[r2SCAN+rVV10 on rescaled r2SCAN geometries] hafnium diboride [No. 191], one C atom captured by the Hf monovacancy, C next to 3 B, host B displaced off the lattice sites, including the vacancy's formation, C taken from diamond, removed Hf referred to the pure element (remark: not checked against measurements): solution energy E_sol excluding zero-point energy = 8.91 eV
[DD-PBE0 on HSE06 geometries] disilicon dinitride oxide [No. 36], oxygen antisite on the nitrogen site neighboring boron replacing silicon, charge +1, spin 1/2, about C1 symmetry, nucleus: Si with 1 O at 1.61 Å and 3 N at 1.70 to 1.84 Å, 1.84 Å from the atom with the most spin (remark: the isotropic part lacks core polarization): ²⁹Si isotropic hyperfine coupling constant = 25.0 MHz, anisotropic part b of the silicon-29 hyperfine interaction (where A∥ = a + 2b) = 0.40 MHz
[r2SCAN] substitutional Co on the Ru site at the Σ7(321)[-111] symmetric tilt grain boundary in CsCl-type RuAl, 1.0 solute atoms per nm² (remark: not checked against measurements): energy of segregation from the same kind of site in bulk RuAl to the most stable site (negative if bound) = -0.46 eV
[r2SCAN ΔSCF on r2SCAN+rVV10 geometries] bare monoclinic-phase HfO2 (001) substrate, surface Hf atom (bonded to 4 O, and to C of the adsorbate; 0.8 Å below the adsorbate-free surface's top heavy atom) beside intact adsorbed C2H4, coverage 0.95 per nm² (remark: its lab check passed, but had no case like this; the surface is metastable, as it has a lower form; its calibration, in a metal, may not carry over; a bond of the surface opens; less sure for a transition metal in a compound): binding energy Eb of the hafnium 4f7/2 level with respect to the vacuum level of the surface without adsorbates (calibrated to one measured line) = 21.79 eV
[HSE06] 4H-silicon carbide, calcium replacing silicon, 4H polytype, charge -1, spin 1/2, on the quasi-cubic site of Si, about Cs symmetry, nucleus: Si with 4 C at 1.85 to 1.89 Å, 4.44 Å from the atom with the most spin, mean of 2 alike: net spin within the atom's Voronoi cell = 0.010 electrons, p contribution to the site's PAW-sphere spin magnetisation = 0.006 electrons, d contribution to the site's PAW-sphere spin magnetisation = 0.002 electrons
[r2SCAN] Mg at the coherent interface of Rh(111) with Ru(0001), one solute atom per 0.75 nm², matched at 1:1 surface cells, rotated by 0°, Ru strained by -0.6% and -0.6% (remark: not checked against measurements; an idealized interface, with no sites tried inside the Ru; the host has moments that may be an artifact; the conductor would break within itself first): E_seg^FS, solute from a bulk substitutional site in Rh to the Rh fracture surface (negative = binding) = -0.65 eV
[r2SCAN+rVV10//rev-vdW-DF2] SiH2OC(CH3)(CHC(CH3)(O))(ads) → SiHOC(CH3)(CHC(CH3)(O))(ads) + H(ads) on Ir(100) (remark: not checked against measurements): energy of reaction with all species adsorbed separately = -1.29 eV
[LAK on r2SCAN geometries] amorphous gallium-zinc oxide (1:5 Ga:Zn), O atom (bonded to 2 Ga and 2 Zn; 3.23 Å from the defect) at an O vacancy holding one H (charge -1; as H on metal; the missing O was bonded to 4 Zn; nearest metals Zn at 1.6 Å, Zn at 1.7 Å, Zn at 1.7 Å, Zn at 2.2 Å and Zn at 3.5 Å) (remark: such values missed their lab check; a learned potential made the glass; metals trap two of the electrons, and in HSE06 such forms are almost never as stable as charge +1): ¹⁷O C_Q = 2.32 MHz
[r2SCAN+rVV10] non-crystalline SiOₓ of composition x = 1.5 (Si44O66 cell), reaction Si-Si + H2 → Si-H + H-Si of one molecule with one Si-Si bond, at one 2.41 Å bond picked as typical, with the attacked Si bonded to 4 Si, and the leaving Si to 2 O and 2 Si at angles of 102°, 110° and 118° to the bond, in the product (remark: the glass is a bond-switching model): d(Si_attacked–Si_leaving) = 3.41 Å, Si···H separation of the attacked centre and the guest molecule's attacking atom = 1.48 Å, attacking hydrogen–transferred hydrogen separation = 2.12 Å, Si(leaving)–H(transferred) distance = 1.47 Å
[r2SCAN] aluminium phosphide [No. 216], Zn_i at the 30° P-core Shockley partial, Burgers vector 1/6⟨112⟩, line along ⟨110⟩, glide plane (111), core structure: glide set, with its core atoms paired along the line, one defect per 15.5 Å of line: shortest interatomic distance from Zn in the bulk crystal (charge state +2) = 2.39 Å, Löwdin partial charge of Zn in the bulk for the +2 charge state = 1.43 e
[RPBE on r2SCAN+rVV10 geometries] a shorted capacitor of polar (Pca21) Hf0.5Zr0.5O2 (001) between RuAl(110) electrodes, 8 cation planes thick, ordered alloy, CsCl-type RuAl strained to fit the film, abrupt single-domain model, polarization counted from cubic fluorite, with 1/2 O removed for each outermost cation at its top interface, polarized away from the top interface (remark: not checked against measurements; includes any change in the interface's reconstruction): energy relative to the stoichiometric interface (O2 reference at 0 K, uncorrected) = 3.08 eV per O removed
[r2SCAN+rVV10] C diffusion in the Ru bulk (remark: the same calculation in r2SCAN missed its lab check): E(substitutional C) − E(most stable C state there) = 2.03 eV, E(C_i) − E(most stable C state there) = 0.00 eV